Calculated properties

tetragonal Sr2MnMoO6 (strontium manganese molybdenum oxide) (I4/m) was studied in r²SCAN+U and HSE06, where its static dielectric constant equals 36.0.